When the aqueous equilibrium [TiO(OH)4]²⁻ + C6H8O7 ⇌ [Ti(C6H5O7)(OH)3]²⁻ + 2 H2O (ligand, in any protonation state: citrate) is calculated with ωB97M-V/SMD//B3LYP-D4 with 12 explicit outer waters (remark: not checked against measurements, and ωB97M-V/SMD's mean absolute error on binding constants is 1.8 log units), the log10(Keq) at T = 25 °C is 19.7 and the standard reaction Gibbs energy at 25 °C is -112.3 kJ/mol.
We ran PBEsol + Landauer transport on Mo replacing Si at a (110) twin boundary in NiSi (MnP-type) (solute coverage 1.47 atoms/nm²) (remark: the same calculation in r2SCAN missed its lab check on pure metals' clean boundaries; may not be converged) and found that its additional specific resistance due to the solute is 0.49 fΩ m², its ASR (area-specific resistance) is 1.64 fΩ m², its 1 − T̄ (T̄ = mean electron transmission probability) is 50.3 % and its Landauer conductance divided by cross-sectional area is 0.3070 ×10¹⁵ S/m².
When Si–N bond scission in Si(NH2)3-N(CH3)SiH3, a molecular model of SiCN, via acidic hydrolysis with H3O⁺ in water (extra explicit waters: 3, etchant: 1 M, mechanism: associative) is calculated with LC-ωPBE-D3(BJ)/SMD//B3LYP-D4 (remark: this method missed its lab check; probably overstates the barrier, as another protonated group would leave first; ωB97M-V's Si-N barriers are far below those from measured etch rates), the ΔG‡ at 25 °C (maximum rise in G from the reactants or any prior minimum) is 64.3 kJ/mol and the log10 of the reaction rate per bond in 1/s from the Eyring equation at 25 °C with 1 M etchant is 1.5.
We ran HSE06 + Boltzmann transport with a constant mean free path on fluorite-type NbH2 (Fm-3m) (r2SCAN structure) (remark: the same calculation in r2SCAN missed its lab check) and found that its apparent charge-carrier density from the modulus of the mean Hall constant at 295 K is 4.72 ×10²² cm⁻³ and its Hall mobility at 295 K divided by the mean free path in nm is 1.64 cm2/V·s.
We ran DFT (PBEsol) on polar orthorhombic (Pca21) Hf0.5Zr0.5O2 with Ge on 6.25% of the cation sites and uncompensated vacancies on 3.12% of the O sites (stress-free, one quasi-random Hf15Zr15Ge2O62 cell, uniform polarization reversal with the polar and spacer layers swapping roles) (remark: the same calculation in r2SCAN+rVV10 missed its lab check; real films switch at far lower fields) and found that its ideal coercive field from the steepest point of the switching energy profile, forward is 10.6 MV/cm and its backward-switching intrinsic Ec, from the steepest gradient of the energy–polarization path is 4.6 MV/cm.
When Rh(C2H5)(PF3)2(a) → Rh(C2H4)(PF3)2(a) + H(a) on the Rh(111) facet is calculated with RPBE//rev-vdW-DF2, the activation energy from the adsorbed reactant is 0.85 eV.
When substitutional Ta on the Al site at the (111) intrinsic stacking fault in aluminum (Fm-3m, No. 225) (relative to the bulk site) is calculated with r2SCAN (VASP) (remark: not checked against measurements; the reference site may not be converged), the E_site at d = 1.2 Å from the fault center (hexagonal layer) is -0.114 eV, the site energy at 3.5 Å from the fault center (cubic stacking) is -0.029 eV, the site energy at 5.8 Å from the fault center (cubic stacking) is -0.009 eV and the site energy at 10.4 Å from the fault center (cubic stacking) is -0.066 eV.
When an O atom (bonded to C, and to Si and Ti of the surface) of intact adsorbed acetone on bare, unpassivated (001) surface of the C54 polymorph of TiSi2 (adsorption density 0.64 nm⁻²) is calculated with r2SCAN ΔSCF on r2SCAN+rVV10 geometries (remark: not checked against measurements; the thin slab distorts; the surface is metastable, as it has a lower form), the core-level O 1s binding-energy shift (relative to O bonded to C in gaseous acetone, after adding the adsorbate-free surface's work function) is -2.27 eV, the initial-state part of the O 1s shift (relative to O bonded to C in gaseous acetone, after adding the adsorbate-free surface's work function) is 1.20 eV and the final-state (screening) part of the O 1s shift (relative to O bonded to C in gaseous acetone, after adding the adsorbate-free surface's work function) is -3.47 eV.